RPA@r²SCAN run on NbRuCo (P63/mmc) finished: heat of formation = -0.2 eV atom⁻¹
PBEsol run on Ti3GaN2 (P63/mmc), at 2.5 GPa finished: mean density of states in a window of roughly ±0.4 eV centred on EF = 0.467 states/eV per atom
PBEsol run on BaNi4InO7 (F-43m), spins parallel finished: cell volume per atom = 13 Å³/atom
SevenNet-l3i5 (machine-learned potential) run on Ta8Re (I4/mmm) finished: elastic stiffness c44 = 21.59 GPa, VRH Poisson's ratio = 0.440, aggregate compressional wave velocity VP = 3.874 km s⁻¹, transverse acoustic velocity vT in polycrystalline form = 1.268 km s⁻¹, Debye characteristic temperature from elastic data = 164.1 K
PET-OMAD-S+D3(BJ) (machine-learned potential) run on BeCu2GeS4 (I-4) finished: lowest zone-centre optic mode frequency (negative when imaginary) = 83.04 1/cm
r²SCAN run on Ba3NiNb2O9 (P-3m1) finished: heat of formation = -3.0 eV atom⁻¹
Hartree-Fock run on Al2Ga2S5Se (C2) finished: calculated energy band gap = 8.2 eV
LDA run on GeSiO4 (C2) finished: electron effective mass m* = 0.56 m₀
r²SCAN-L run on Ba3Ti2O7 (Imm2) (remark: doubtful) finished: hole effective mass (harmonic mean over directions) = 6.499 m₀
PET-OMat-S (machine-learned potential) run on USi3 (Pm-3m), +1% equibiaxial strain in (001) finished: strain energy = 2.168 meV atom⁻¹, mean in-plane normal stress in the tension-positive convention = 2.059 GPa
PET-OMAD-S (machine-learned potential) run on Cd3Be2S3Te2 (I-4m2) finished: elastic stiffness c44 = 30.58 GPa, VRH Poisson's ratio = 0.327, aggregate compressional wave velocity VP = 4.272 km s⁻¹, transverse acoustic velocity vT in polycrystalline form = 2.167 km s⁻¹, Debye characteristic temperature from elastic data = 252.6 K
r²SCAN run on Cs4K2SbP (P-6m2), -1% uniaxial strain along [0001] (remark: doubtful) finished: hole effective mass (harmonic mean over directions) = 1.506 m₀
HSE06 run on URhSb (F-43m) finished: magnetic moment = 0.7 μ_B/atom
PBEsol run on CdZr3Se (Cmcm) finished: Debye characteristic temperature from elastic data = 264.4 K
HSE06+D3 run on CI2Se4 (Pna2_1), 2 GPa finished: electron effective mass m* = 0.37 m₀
r²SCAN run on HfCoGe (Pnma), +2.4% equibiaxial strain in (001) finished: mean in-plane normal stress in the tension-positive convention = 5.923 GPa